First-principles data

Task: estimate the r2SCAN with the gap of HSE06, with independent particles result for cubic BAs.
Answer: highest principal refractive index at 1550 nm 2.92

Q: What does HSE06, on the structure from r2SCAN+rVV10, of the electrons alone, at long wavelengths give for monoclinic MoTeSe (Pm, no. 6)?
A: The birefringence in HSE06 is 1.428 and the refractive index in HSE06 is 3.682.

Q: What does Meep, on r2SCAN with the gap of HSE06 give for Hf3TiNi4Ge4 (I-42m)?
A: The wire-grid extinction ratio at 365 nm is 62.9 dB and the wire-grid transmittance at 365 nm is 57 %.

Task: estimate the r2SCAN, for the best-conducting or the mean polarisation result for tetragonal CoGa₃ (P4₂/mnm, no. 136) (remark: above a zero of ε1 at 0.30 eV that is too damped to count).
Answer: energy of the lowest plasmon for the best-conducting or the mean polarisation 14.71 eV

Task: estimate the HSE06 result for orthorhombic SF₄ (Fdd2, no. 43).
Answer: calculated least direct gap 6.63 eV

Task: estimate the r2SCAN result for trigonal Sr₂LaAlGe₂O₉ (P3m1, no. 156).
Answer: formation energy -2.85 eV per atom

Task: estimate the HSE06 result for rhombohedral SnAs₂Te₄ (R3̄m, no. 166).
Answer: calculated least direct gap 0.50 eV

Task: estimate the r2SCAN+rVV10 result for orthorhombic GeSbSe (Pnna, no. 52).
Answer: magnetic moment 0.00 μB per atom

Q: What does r2SCAN+rVV10 give for the (201) face of monoclinic ordered ZnSnAs₁.₅P₀.₅ (C2, no. 5)?
A: The surface energy is 0.92 J/m².

Q: What does HSE06 give for monoclinic PbPd₃O₈ (Pm, no. 6)?
A: The calculated band gap is 1.76 eV.

Q: What does HSE06 with independent particles give for Cr2O3 (R-3c) (wavelength: 193)?
A: The absorption coefficient at 193 nm on HSE06's bands is 50.69 per μm, the electronic permittivity by independent particles on HSE06's bands is 4.79 and the Abbe number on HSE06's bands is 26.3.
In experiments on it, the electronic permittivity is 6.5 (from n squared).

Q: What does an index that was given by hand give for Li2Ti4O9 (P-3c1) (gap: HSE06, wavelength: 365, pitch: 164, height: 292) (remark: with an index that was given by hand)?
A: The efficiency of a flat lens's zone at 365 nm is 90 %, the film's refractive index n at 365 nm is 2.60 and the film's extinction coefficient k at 365 nm is 0.00.

Q: What does r2SCAN+U give for tetragonal K₄ZnMnV₄O₁₄ (P4̄, no. 81)?
A: The volume is 16.8 Å³ per atom.

Task: estimate the r2SCAN+U result for the (0001) face of rhombohedral NiGeO₃ (R3̄, no. 148).
Answer: surface energy 1.05 J/m²

Q: What does Boltzmann equation in r2SCAN+U give for VBO4 (I-4) (temperature: 300, grain: 20)?
A: The mean width of the phonons, as a share of their frequency, at 300 K by the Boltzmann equation in r2SCAN+U is 9.11 %.

Task: estimate the r2SCAN result for cubic Li₈Cu₁₆GaSi₇ (Fm3̄m, no. 225).
Answer: width of the clear window above the lowest plasmon 0.00 eV, width of the hyperbolic range of photon energy 0.00 eV, chroma C* 48, lightness L* 63, redness a* 48 and yellowness b* -6

Q: What does phonons at Γ and the response to a field (r2SCAN) give for orthorhombic CdSbAs (I2₁2₁2₁, no. 24) (temperature: 900, bands: hse06, carriers: holes, doping: 19)?
A: The static permittivity, as AMSET was given it is 22.6 and the polar phonon's effective energy is 11 meV.

Q: What does Boltzmann equation in PET-OMat, on a structure that the potential relaxed and DFT didn't give for cubic Rb₂WSeO₆ (P2₁3, no. 198) (temperature: 300)?
A: The mean width of the phonons, as a share of their frequency, at 300 K by the Boltzmann equation in a learned potential is 15.10 %.

Task: estimate the DD-r2SCANH with spin-orbit coupling result for trigonal ordered CuIn₀.₅Ga₀.₅O₂ (P3̄m1, no. 164).
Answer: excess of the least direct gap over the band gap by DD-r2SCANH 1.10 eV

Task: estimate the r2SCAN result for orthorhombic Au₄Be₂Bi (Cmcm, no. 63).
Answer: shear modulus 29 GPa and Young's modulus 77 GPa

Q: What does r2SCAN+rVV10 give for SrSe3 (P4/n)?
A: The volume is 25.7 Å³ per atom.

Task: estimate the r2SCAN result for orthorhombic K₂NiP₂ (Cmcm, no. 63).
Answer: magnetic moment 0.00 μB per atom

Q: What does PBEsol give for Ni2GaAs (Pmn21)?
A: The shear modulus is 61 GPa and the Young's modulus is 161 GPa.

Q: What does rev-vdW-DF2 give for rhombohedral ScS₂ (R3m, no. 160)?
A: The density is 2.76 g/cm³ and the energy above competing phases is 368 meV/atom.